PBEsol on r2SCAN+rVV10 geometries gives Bi in place of Pb at the 180° domain wall on (100) in tetragonal PbTiO3 (with a and b clamped to SrTiO3, charge +1, defect at (0, 0, 0) of the non-polar parent's cell, one defect per 65 Å² of wall, wall moving held flat) (remark: not checked against measurements; uncorrected for its images' field, which can attract the wall) a barrier for the wall to step through the defect (easier direction) of 0.204 eV and a barrier for the wall to step through the defect (harder direction) of 0.454 eV.
LDA on r2SCAN+rVV10 geometries gives a proton bound to O at the 180° domain wall on (100) in polar orthorhombic (Pca21) Hf0.5Zr0.5O2 (with the tetragonal pattern kept and the polar layers in register, cations ordered in planes that alternate along c, charge +1, defect at (0.25, 0.75, 0.25) of the non-polar parent's cell, 3-fold O site, one defect per 51 Å² of wall, wall moving with oxygen staying in its cation tetrahedron) (remark: not checked against measurements; the fixed cell favours places midway through a step; depends on the cell's width; a lower path may be missing; uncorrected for its images' field, which can attract the wall) a barrier for the wall to step through the defect (easier direction) of 0.529 eV, a barrier for the wall to step through the defect (harder direction) of 0.544 eV, a highest overall climb for the wall to pass the defect (easier direction) of 0.531 eV and a highest overall climb for the wall to pass the defect (harder direction) of 0.544 eV.